With PBEsol on HSE06 geometries, we obtain for Ga on Al's site next to La on Al's site in alpha-Al2O3 (R-3c) (charge -1, spin 1/2, about C1 symmetry, nucleus: Al with 6 O at 1.84 to 1.98 Å, 3.67 Å from the atom with the most spin) (remark: this charge is never the stable one; the isotropic part lacks core polarization) an isotropic hyperfine parameter a for ²⁷Al of 12.4 MHz and a b(²⁷Al) = (A∥ − A_iso)/2 of 0.35 MHz.